Simulation summary

r2SCAN meta-GGA run on amorphous In-Ga-Zn oxide (In:Ga:Zn = 1:4:1), 12 non-hydroxyl O atoms (those within 4 Å of the defect) at interstitial H (charge -1; as a hydroxyl; nearest metals Ga at 2.5 Å, Zn at 2.7 Å, In at 2.7 Å, Ga at 3.0 Å and In at 3.0 Å) (remark: not checked against measurements; a learned potential made the glass; it may ionize in a larger cell; metals trap two of the electrons, and in HSE06 such forms are almost never as stable as charge +1; includes a lasting rearrangement of the glass; without the cell's charged background, about 0.2 eV higher per unit of positive charge) finished: mean initial-state ΔE_B(O 1s) relative to the same atoms with no defect = -0.22 eV